* IrCo (I41/amd, no. 141): rVV10 magnetization M 0.34 Bohr magnetons per atom
* Cr2ZrS4(001) slab (C2/m, no. 12), 5.4 Å thick: GGA-PBEsol magnetization M 0.51 Bohr magnetons per atom
* Ru3Co4Ag (P1, no. 1): HSE magnetization M 1.20 Bohr magnetons per atom
* Ru2Co (P-6m2), (11-20) surface, 5.3 Å film: r²SCAN (remark: doubtful) magnetization M 1.02 Bohr magnetons per atom
* TiVPtSe6 (Cm, no. 8), isolated sheet, 2 layers thick: r2SCAN+D3(BJ) magnetization M 0.12 Bohr magnetons per atom
* Ca3CrN3 (Cmcm, no. 63): GGA-PBEsol magnetization M 0.11 Bohr magnetons per atom
* SrZn2, slab model of the (10-11) surface, approx. thickness 14 Å, Eu instead of the outermost Sr: r²SCAN magnetization M 1.02 Bohr magnetons per atom
* Co, (0001) film, about 15 Å thick, with Fe for the outermost Co: HSE magnetization M 2.04 Bohr magnetons per atom
* K2MnI5Cl (I4mm, no. 107): GGA-PBEsol magnetization M 0.34 Bohr magnetons per atom
* CoPt2 (P-62m), (10-10) surface, 18.9 Å film: DFT-LDA magnetization M 0.90 Bohr magnetons per atom
* FeNi5(110) slab (P4/mmm, no. 123), 5.2 Å thick: r²SCAN magnetization M 1.16 Bohr magnetons per atom
* NiNbO4(001) slab (C2/m, no. 12), 6.1 Å thick: r²SCAN magnetization M 0.17 Bohr magnetons per atom